Calculated properties

We ran MACE-MPA-0 (machine-learned potential) on Ag4Ir5 in I4/mmm and found that its VRH shear modulus G is 78.12 GPa, its Young's modulus E in the Hill approximation is 203.7 GPa, its single-crystal elastic constant C11 is 389.6 GPa, its single-crystal elastic constant C12 is 99.49 GPa, its single-crystal elastic constant C13 is 112.3 GPa and its single-crystal elastic constant C33 is 199.7 GPa.
In the lab, NbSe2 (trigonal prismatic polymorph) shows a band gap of 0 eV (a metal, no gap). We ran HSE06+D3(BJ) on NbSe2 (niobium diselenide) in Fmm2 and found that its computed energy gap is 0.0 eV.
We ran r2SCAN on Ge2NbSi2W in C2/m ((001) plane strained biaxially by -1.6%) and found that its longest Nb–neighbour distance in the first coordination sphere is 2.729 Å and its strain along the (001) plane normal is 1.110 %.
We ran r²SCAN+D3(BJ) on AgCN in R3m (+1% biaxial strain in the (11-20) plane, other dimensions held) (remark: doubtful: it relaxed to a cell whose proportions differ from the given one's by over 8%) and found that its hole effective mass (harmonic mean over directions) is 1.408 m_0, its elastic strain energy is 2.072 meV atom⁻¹ and its average in-plane stress (tensile positive) is 2.226 GPa.